DFT results

| compound | symmetry | system | method | result |
|---|---|---|---|---|
| Rb2Zn2Mo3O12 | P21/c | - | r2SCAN+U | density 4.05 g/cm³; energy above competing phases -13 meV/atom |
| Cu₈In₇VSe₈S₈ | No. 5 | - | r2SCANh | density 5.20 g/cm³; energy above competing phases 28 meV/atom |
| ThFe4Co | P-6m2 | - | r2SCAN | density 9.40 g/cm³; energy above competing phases 65 meV/atom; cohesive energy 4.91 eV/atom; states at Fermi level 0.62 per eV per atom |
| Sr2Zn2As3 | C2/m | - | r2SCAN | density 5.25 g/cm³; energy above competing phases -2 meV/atom; cohesive energy 3.11 eV/atom |
| Hf8C3N4 | C2/m | - | r2SCAN | density 13.22 g/cm³; energy above competing phases 23 meV/atom; cohesive energy 7.75 eV/atom; states at Fermi level 0.18 per eV per atom |
| In7Ga25N32 | P-43m | no spin | r2SCANh | density 6.41 g/cm³ |
| Ac₂CdTl | No. 225 | - | r2SCAN | density 9.27 g/cm³; energy above competing phases 15 meV/atom; cohesive energy 2.97 eV/atom; states at Fermi level 0.61 per eV per atom |
| CuCdF₄ | No. 140 | - | r2SCAN | density 5.73 g/cm³; energy above competing phases -11 meV/atom; cohesive energy 3.59 eV/atom |